Calculated properties

Compound, Symmetry, System, Functional, Average nearest-neighbor distance [Å], Distance between the top and bottom atomic planes of the slab [Å], Shortest interatomic distance [Å]
perovskite YGaO3, Pnma, "(001) surface, 7.9 Å film", HSE06, 2.002, 7.009, 1.888
intermetallic TiPtAu, #129, "(001) facet, 8.5 Å film", r²SCAN, 2.714, 7.116, 2.676
ordered InP0.8Sb0.2, #44, "(100) facet, 8.5 Å film", HSE06, 2.556, 7.607, 2.514
BaScCuTe3 (barium scandium copper telluride), #11, "(001) facet, 9.2 Å film", HSE06, 2.863, 6.988, 2.658